Computed values

wurtzite gallium mononitride, gold interstitial (Auᵢ), charge state +1 by r2SCAN (remark: such values missed their lab check) => N 1s binding-energy shift from the defect-free crystal in the initial-state approximation (average of 3 atoms 2.2 Å from the defect center) 0.50 eV, N 1s XPS binding energy shift from the pristine host (initial-state approximation, one atom 2.7 Å away from the defect center) 0.19 eV, N 1s XPS binding energy shift from the pristine host (initial-state approximation, one atom 3.0 Å away from the defect center) 1.18 eV, N 1s binding-energy shift from the defect-free crystal in the initial-state approximation (average of 2 atoms 3.8 Å from the defect center) 0.36 eV
2H-aluminium nitride, defect pair of aluminum-site germanium and aluminum-site yttrium (GeAl–YAl), charge state +1 by r2SCAN (remark: such values missed their lab check) => initial-state N 1s core-level binding energy shift relative to the pristine crystal for an atom 3.3 Å from the defect center (higher value of 2 inequivalent site types at that distance) 1.26 eV, N 1s XPS binding energy shift from the pristine host (initial-state approximation, one atom 3.6 Å away from the defect center) -0.12 eV
BN (boron nitride) (F4̄3m), defect pair of boron-site carbon and boron-site silicon (CB–SiB), charge state 0 by r2SCAN (remark: such values missed their lab check) => N 1s XPS binding energy shift from the pristine host (initial-state approximation, one atom 1.3 Å away from the defect center) 0.61 eV, average initial-state N 1s core-level shift (CLS, binding-energy scale) from pristine bulk for 2 atoms in the shell 2.0 Å from the defect center, lower in value of the shell's 2 environments 0.10 eV, initial-state N 1s core-level binding energy shift relative to the pristine crystal, averaged over 2 atoms at 2.0 Å from the defect center (higher value of 2 inequivalent site types at that distance) 1.01 eV, N 1s XPS binding energy shift from the pristine host (initial-state approximation, one atom 2.5 Å away from the defect center) 0.17 eV, N 1s XPS binding energy shift from the pristine host (initial-state approximation, one atom 2.6 Å away from the defect center) 0.14 eV, N 1s XPS binding energy shift from the pristine host (initial-state approximation, one atom 3.1 Å away from the defect center) -2.47 eV